Simulation summary

Crystal  Space group  Case  Theory  Remark  Formation energy E$_{f}$ [eV]
La$_{2}$Rh$_{3}$Ge  R-3m, No. 166  neutral La vacancy defect (Vac$_{\mathrm{La}}$), 24 atoms per supercell, pure elements as reference  r2SCAN+SOC  doubtful: it includes the strain energy of another functional's geometry  1.5
Si$_{3}$C  Cmcm, No. 63  neutral C vacancy defect (Vac$_{\mathrm{C}}$), C-rich environment, 32 atoms per supercell  GGA-PBEsol  -  0.2
Ca2Pt3PdGe4  P-4m2  neutral Pd-on-Pt antisite (4-fold site), 30-atom cell, from the pure elements  GGA-PBEsol  doubtful: it relaxed to a cell whose proportions differ from the given one's by over 8%  0.2
K$_{2}$AgVS$_{4}$  C2/c, No. 15  neutral K-on-Ag antisite defect (K$_{\mathrm{Ag}}$), 32 atoms per supercell, pure elements as reference  r2SCAN+SOC  doubtful: it includes the strain energy of another functional's geometry  -1.3
Hf$_{2}$Ta$_{3}$Ge$_{4}$  P2$_{1}$/c, No. 14  neutral Ge-on-Ta antisite defect (Ge$_{\mathrm{Ta}}$) (14-fold site), 36 atoms per supercell, pure elements as reference  DFT-LDA  doubtful: it includes the strain energy of another functional's geometry  3.5
GaAlNP  Cm, No. 8  neutral N vacancy defect (Vac$_{\mathrm{N}}$) (site 1 of 3), 36 atoms per supercell, pure elements as reference  r2SCAN+rVV10  -  4.0
Sc$_{10}$Ga$_{3}$Sb$_{3}$  P-62m, No. 189  neutral Sc-on-Sb antisite defect (Sc$_{\mathrm{Sb}}$), 32 atoms per supercell, pure elements as reference  GGA-PBEsol  -  3.7
Mg$_{2}$ZnSb$_{2}$  P3m1, No. 156  neutral Mg-on-Zn antisite defect (Mg$_{\mathrm{Zn}}$), 45 atoms per supercell, pure elements as reference  MS-PBEl  doubtful: it includes the strain energy of another functional's geometry  -0.7
Hf3PtS8  -  neutral Hf vacancy (site 1 of 2) in a sheet, 36-atom cell, from the pure elements  GGA-PBEsol  -  7.1
BaPtZn  P63/mmc  neutral Zn-on-Pt antisite, 36-atom cell, from the pure elements  r2SCAN+SOC  doubtful: it includes the strain energy of another functional's geometry  1.6
MgZnO2  P3m1  neutral Zn vacancy, 36-atom cell, from the pure elements  MACE-MPA-0 (machine-learned potential)  -  4.1
Y3RhPd2InSn2  Cm  neutral Pd vacancy, 27-atom cell, from the pure elements  r²SCAN  -  2.2
Rb$_{2}$Cu$_{2}$STe  Amm2, No. 38  neutral Rb vacancy defect (Vac$_{\mathrm{Rb}}$) (next to 4 Cu, 4 S and 1 Te), 36 atoms per supercell, pure elements as reference  r²SCAN  -  2.7
Sc$_{4}$SeS$_{3}$  P6$_{3}$/mmc, No. 194  neutral Sc vacancy defect (Vac$_{\mathrm{Sc}}$) (next to 3 S and 3 Se), 48 atoms per supercell, pure elements as reference  r²SCAN  -  1.3
Mg$_{3}$Cd$_{3}$S$_{4}$Te$_{2}$  Pm, No. 6  neutral Mg vacancy defect (Vac$_{\mathrm{Mg}}$) (site 1 of 3), 24 atoms per supercell, pure elements as reference  AM05  doubtful: it includes the strain energy of another functional's geometry  4.4
CsGdS2  R-3m  neutral Cs vacancy, 28-atom cell, from the pure elements  HSE  doubtful: it includes the strain energy of another functional's geometry  3.4